DFT results

Task: estimate the Boltzmann equation in the hybrid HSE06 result for MgCu2GeTe4 (space group I-42m, No. 121) (temperature: 600).
Answer: mean phonon thermal conductivity at 600 K from Boltzmann transport with the HSE06 hybrid functional 2.45 W m-1 K-1, HSE06 Boltzmann-transport lattice thermal conductivity κl along the poorest-conducting direction at 600 K 2.16 W m-1 K-1, lattice thermal conductivity anisotropy ratio κ_max/κ_min at 600 K (BTE, HSE06) 1.20, HSE06-BTE average phonon linewidth normalized by frequency at 600 K 3.99 % and relative coherence contribution to the lattice thermal conductivity at 600 K (BTE, HSE06) 4.60 %